First-principles data

We ran HSE on BeTe (space group F-43m) (+1% uniaxial strain along [001], other dimensions held) and found that its calculated VBM–CBM gap is 2.69 eV. In the lab, unstrained BeTe (F-43m) shows a band gap of 2.8 eV (indirect).

We ran r²SCAN on LiAg2NbSeS3 (space group Cm) and found that its E_f is -0.81 eV atom⁻¹.

We ran PET-OMat-S (machine-learned potential) on Be2 Cd1 Se6 Zn3 (space group No. 156) and found that its modulus of rigidity (Hill average) is 28.27 GPa, its modulus of elasticity (Hill average) is 72.92 GPa, its c11 is 91.99 GPa, its c12 is 40.34 GPa, its c13 is 32.81 GPa and its c33 is 127.5 GPa.

When Ga1 In1 O1 Se2 (space group No. 9) is calculated with GGA-PBEsol, the E_f is -0.76 eV atom⁻¹.

When Cu2 La1 Mg1 (space group No. 225) is calculated with PET-OMAD-S (machine-learned potential) (remark: without LO-TO splitting), the highest phonon wavenumber at q = 0 (without LO–TO splitting) is 191 cm^-1.

When Ga2Al2B3Sb7 (space group I-4m2) is calculated with PET-OMAD-S (machine-learned potential), the bulk modulus B0 is 67 GPa.

We ran PET-OMat-S (machine-learned potential) on YSc3In2N6 (space group P3m1) (+1.5% biaxial strain in the (10-10) plane) and found that its volume per atom is 12.8 Å3/atom.

When Cl4 I2 Rb2 Te1 (space group No. 87) is calculated with DFT-LDA (remark: doubtful: it includes the strain energy of another functional's geometry), the E_f is -1.32 eV atom⁻¹.

We ran rVV10 on H2 O6 Sb2 Zr1 (space group No. 164) (remark: doubtful: it relaxed to a cell whose proportions differ from the given one's by over 8%) and found that its lowest zone-center optical phonon frequency (negative if imaginary) is -105.2 cm^-1.

When MnIn2S2Se2 (space group P1) is calculated with SevenNet-l3i5 (machine-learned potential) (remark: without LO-TO splitting), the highest phonon wavenumber at q = 0 (without LO–TO splitting) is 289 cm^-1.

We ran r²SCAN on N3 O1 S2 Y6 (space group No. 12) and found that its N(E) within ~0.4 eV of EF is 0.265 states/eV per atom.

When Ag2 Ge1 S3 (space group No. 36) is calculated with GGA-PBEsol, the lowest zone-center optical phonon frequency (negative if imaginary) is 31.40 cm^-1.

When Cl4 In2 Rb1 Tl1 (space group No. 10) is calculated with HSE, the calculated lowest direct band-gap energy E_dir is 2.918 eV.

We ran vdW-DF on As1 Cl1 Se1 (space group No. 160) and found that its volume per atom is 27.9 Å3/atom.

We ran r²SCAN on H2 Rb2 S1 (space group No. 15) (keeping the K₂H₂S lattice) and found that its lowest zone-center optical phonon frequency (negative if imaginary) is 35.45 cm^-1, its mean high-frequency relative permittivity is 3.303 and its isotropically averaged refractive index n(λ → ∞) is 1.817.

We ran r²SCAN on Al1 Ba1 Mg1 (space group No. 139) (+1% uniaxial deformation along [110]) and found that its calculated VBM–CBM gap is 0.00 eV.

We ran GGA-PBEsol on Al1 Ga3 N1 P2 Sb1 (space group No. 25) and found that its bulk modulus B0 is 83 GPa.

When Ag1 B1 Zn2 (space group No. 160) is calculated with PET-OMat-S (machine-learned potential), the modulus of rigidity (Hill average) is 18.29 GPa, the modulus of elasticity (Hill average) is 51.43 GPa, the c11 is 96.66 GPa, the c12 is 78.85 GPa, the c13 is 84.67 GPa and the c33 is 158.0 GPa.

When Hf2 Ir6 Pt3 Zr1 (space group No. 12) (under biaxial strain of +1.5% in the (001) plane, other dimensions fixed) is calculated with r²SCAN, the N(E) within ~0.4 eV of EF is 0.504 states/eV per atom, the E(ε) − E(0) is 14.51 meV/atom and the average in-plane stress (tensile positive) is 9.533 GPa.

We ran HSE on Rb2TiCl2Br4 (space group C2/m) and found that its calculated lowest direct band-gap energy E_dir is 2.806 eV.

When As1 Ca4 Cl1 Se2 (space group No. 139) is calculated with HSE, the E_f is -2.01 eV atom⁻¹.

When Au1 Bi1 O2 (space group No. 12) is calculated with SevenNet-0 (machine-learned potential), the volume per atom is 18.7 Å3/atom.

We ran GGA-PBEsol on Al2 Fe1 Ir2 Pd1 Ti2 (space group No. 115) (+1% equibiaxial strain in (001)) and found that its N(E) within ~0.2 eV of EF is 0.499 states/eV per atom, its spin polarization near the Fermi level is 37.30 %, its max. atomic spin moment ms is 0.737 μB, its E(ε) − E(0) is 1.476 meV/atom and its average in-plane stress (tensile positive) is 1.032 GPa.

We ran GGA-PBEsol on As2 Ba1 O8 Ti1 (space group No. 12) and found that its lowest zone-center optical phonon frequency (negative if imaginary) is 35.02 cm^-1, its mean high-frequency relative permittivity is 3.840 and its isotropically averaged refractive index n(λ → ∞) is 1.960.

We ran optB88-vdW on Hf2 S3 Se1 (space group No. 6) (remark: doubtful: it includes the strain energy of another functional's geometry) and found that its E_f is -1.69 eV atom⁻¹.

We ran HSE on HfZrO4 (space group P-4m2) (+1.5% shear strain between [001] and [110]) and found that its calculated lowest direct band-gap energy E_dir is 6.059 eV.

When Sc5In (space group P-62m) is calculated with r²SCAN, the N(E) within ~0.2 eV of EF is 1.657 states/eV per atom, the direction-averaged ωp is 2.401 eV, the free-carrier plasma energy in the ab plane is 1.956 eV, the Drude plasma frequency for light polarized along c is 3.106 eV, the bulk resistivity × MFP, directional mean is 17.73 10⁻¹⁶ Ω m² and the basal-plane ρλ is 31.85 10⁻¹⁶ Ω m².

When Al3 B1 N4 (space group No. 215) (at a pressure of 6 GPa) is calculated with GGA-PBEsol (remark: without LO-TO splitting), the highest phonon wavenumber at q = 0 (without LO–TO splitting) is 776 cm^-1.

We ran MACE-MPA-0 (machine-learned potential) on InGa3BAs5 (space group R3m) and found that its E_f is -0.09 eV atom⁻¹.

We ran PET-OMat-S (machine-learned potential) on P1 S1 Sc1 (space group No. 129) (keeping the ScAsS lattice) and found that its lowest zone-center optical phonon frequency (negative if imaginary) is -268.0 cm^-1.

When Pt2 Sc1 Zn1 (space group No. 139) (-1.5% uniaxial deformation along [100]) is calculated with GGA-PBEsol, the N(E) within ~0.2 eV of EF is 0.292 states/eV per atom, the average Fermi velocity is 7.377 10⁵ m/s, the E(ε) − E(0) is 1.516 meV/atom and the axial stress under uniaxial loading (tensile positive) is -1.938 GPa.

When Br2 Cl2 Ge1 Na2 (space group No. 65) is calculated with HSE, the E_f is -1.37 eV atom⁻¹.